Q: What does DFT-HSE06 give for an N vacancy near the interface of amorphous Al2O3 on amorphous Si3N4 (5.2 Å into the amorphous Si3N4 from interface 2, at a site bonded to 3 Si) (remark: one site in one model; one charge is only metastable; the defect moves or rebonds away from this site; its rebonding leaves an atom further out short of a bond; not converged with the cell's size; this method missed its lab check; includes rebonding)?
A: The E − EV of amorphous Si3N4 for the vertical +2 → +3 transition is -0.03 eV and the 1D configuration coordinate offset ΔQ, charge states +3/+2 is 7.0 amu^½ Å.

Task: estimate the DFT-HSE06 result for interstitial-type N defect near the boundary of a SiO2 layer on Si3N4 (1.2 Å into the amorphous SiO2 from interface 1, bonded to 1 N at charge +3, bonded to 3 Si at charge -3) (remark: one site in one model; one charge is only metastable; its rebonding leaves an atom further out short of a bond; not converged with the cell's size; this method missed its lab check; includes rebonding).
Answer: E − EV of amorphous Si3N4 for the vertical +3 → +2 transition 2.07 eV, Franck-Condon shift in the final state of the +3 → +2 charge transition 3.02 eV and 1D configuration coordinate offset ΔQ, charge states +3/+2 4.1 amu^½ Å